Simulation summary

A substitutional Ir impurity at the Al site (Ir$_{Al}$) in AlN (charge 0, spin 1, about C3v symmetry, nucleus: N with 4 Al at 1.87 to 1.90 Å, 4.79 Å from the atom with the most spin, mean of 6 alike) was studied in DD-PBE0 on HSE06 geometries, where its ¹⁴N Fermi contact hyperfine constant equals 1.26 MHz, its ¹⁴N anisotropic hyperfine constant b (A∥ = a + 2b) equals 0.29 MHz, its quadrupolar coupling constant C$_{Q}$ for nitrogen-14 equals -0.28 MHz and its spin-up minus spin-down electron count in the atom's Voronoi cell equals 0.009 electrons.

C on B's site next to C on N's site in h-BN (P63/mmc) (at the measured lattice, charge -1, spin 1/2, about C2v symmetry, nucleus: N with 1 C at 1.42 Å and 2 B at 1.44 to 1.46 Å, 1.42 Å from the atom with the most spin, mean of 2 alike) was studied in r2SCAN on HSE06 geometries (remark: in a test radical the isotropic part was over 25% off the all-electron value), where its ¹⁴N Fermi contact hyperfine constant equals -5.58 MHz and its ¹⁴N anisotropic hyperfine constant b (A∥ = a + 2b) equals 0.06 MHz.

Within HSE06, the B-Li pair (B$_{Ga}$–Li$_{Ga}$) in GaN (charge -1, spin 1/2, about C1 symmetry, nucleus: N with 1 B at 1.61 Å and 2 Ga at 2.01 to 2.02 Å, with the most spin) is found to have a ¹⁴N Fermi contact hyperfine constant of 33.0 MHz, a ¹⁴N anisotropic hyperfine constant b (A∥ = a + 2b) of 37.9 MHz, a quadrupolar coupling constant C$_{Q}$ for nitrogen-14 of 3.96 MHz, an asymmetry parameter η of 0.32, a spin-up minus spin-down electron count in the atom's Voronoi cell of 0.812 electrons and a N$_{s}$↑ − N$_{s}$↓ in the atom's PAW sphere of 0.022 electrons.

The F-P pair (F$_{O}$–P$_{Si}$) in Si$_{2}$N$_{2}$O (Cmc2$_{1}$, no. 36) (charge -1, spin 1/2, about C1 symmetry, nucleus: N with 2 Si at 1.66 to 1.67 Å and 1 P at 2.13 Å, 2.13 Å from the atom with the most spin) was studied in PBEsol on HSE06 geometries (remark: this charge is never the stable one), where its ¹⁴N Fermi contact hyperfine constant equals 56.9 MHz, its ¹⁴N anisotropic hyperfine constant b (A∥ = a + 2b) equals 5.08 MHz, its quadrupolar coupling constant C$_{Q}$ for nitrogen-14 equals -1.79 MHz and its spin-up minus spin-down electron count in the atom's Voronoi cell equals 0.121 electrons.

Within r2SCAN on HSE06 geometries, a substitutional Hg impurity at the Si site (Hg$_{Si}$) in beta-Si$_{3}$N$_{4}$ (P6$_{3}$/m, no. 176) (charge +1, spin 3/2, about C1 symmetry, nucleus: N with 2 Si at 1.71 Å and 1 Hg at 2.15 Å, 3.19 Å from the atom with the most spin) (remark: the ground state is unsure; in a test radical the isotropic part was over 25% off the all-electron value) is found to have a ¹⁴N Fermi contact hyperfine constant of 11.2 MHz and a ¹⁴N anisotropic hyperfine constant b (A∥ = a + 2b) of 8.46 MHz.

F on O's site next to N on O's site in rutile GeO2 (P42/mnm) (charge +1, spin 1/2, about C2v symmetry, nucleus: N with 3 Ge at 1.89 to 1.97 Å, part of the defect and with the most spin) was studied in PBEsol on HSE06 geometries, where its ¹⁴N Fermi contact hyperfine constant equals 24.1 MHz, its ¹⁴N anisotropic hyperfine constant b (A∥ = a + 2b) equals 36.6 MHz, its quadrupolar coupling constant C$_{Q}$ for nitrogen-14 equals 2.35 MHz and its spin-up minus spin-down electron count in the atom's Voronoi cell equals 0.768 electrons.

Ca on Zr's site next to N on O's site in monoclinic ZrO2 (P21/c) (charge +2, spin 1/2, on the O site with 3 Zr at a mean 2.09 Å, about C1 symmetry, nucleus: N with 2 O at 1.33 to 1.37 Å, 2 Zr at 2.48 to 2.58 Å and 1 Ca at 2.94 Å, part of the defect and with the most spin) was studied in r2SCAN on HSE06 geometries (remark: in a test radical the isotropic part was over 25% off the all-electron value), where its ¹⁴N Fermi contact hyperfine constant equals 57.0 MHz and its ¹⁴N anisotropic hyperfine constant b (A∥ = a + 2b) equals 40.1 MHz.

Within DD-PBE0 on HSE06 geometries, the N-N pair (N$_{O}$–N$_{O}$) in C-type Y$_{2}$O$_{3}$ (charge +3, spin 1/2, about C1 symmetry, nucleus: N with 1 N at 1.18 Å and 3 Y at 2.42 to 2.78 Å, part of the defect, 1.18 Å from the atom with the most spin) is found to have a ¹⁴N Fermi contact hyperfine constant of 8.15 MHz, a ¹⁴N anisotropic hyperfine constant b (A∥ = a + 2b) of 23.8 MHz, a quadrupolar coupling constant C$_{Q}$ for nitrogen-14 of 5.16 MHz and a spin-up minus spin-down electron count in the atom's Voronoi cell of 0.430 electrons.

The C-N pair (C$_{Si}$–N$_{C}$) in 4H-SiC (4H polytype, charge 0, spin 1/2, on the hexagonal site of C and the quasi-cubic site of Si, about Cs symmetry, nucleus: N with 3 Si at 1.77 Å, part of the defect, 2.76 Å from the atom with the most spin) was studied in PBEsol on HSE06 geometries, where its ¹⁴N Fermi contact hyperfine constant equals 9.10 MHz, its ¹⁴N anisotropic hyperfine constant b (A∥ = a + 2b) equals 1.02 MHz, its quadrupolar coupling constant C$_{Q}$ for nitrogen-14 equals -2.20 MHz and its spin-up minus spin-down electron count in the atom's Voronoi cell equals 0.023 electrons.

The Zr-N pair (Zr$_{Hf}$–N$_{i}$) in m-HfO$_{2}$ (charge 0, spin 1/2, about C1 symmetry, nucleus: N with 1 O at 1.38 Å, 2 Hf at 2.18 to 2.21 Å and 1 Zr at 2.73 Å, part of the defect and with the most spin) was studied in HSE06 (remark: this charge is never the stable one), where its ¹⁴N Fermi contact hyperfine constant equals 24.0 MHz, its ¹⁴N anisotropic hyperfine constant b (A∥ = a + 2b) equals 37.4 MHz, its quadrupolar coupling constant C$_{Q}$ for nitrogen-14 equals -6.24 MHz, its asymmetry parameter η equals 0.64, its spin-up minus spin-down electron count in the atom's Voronoi cell equals 0.698 electrons and its N$_{s}$↑ − N$_{s}$↓ in the atom's PAW sphere equals 0.017 electrons.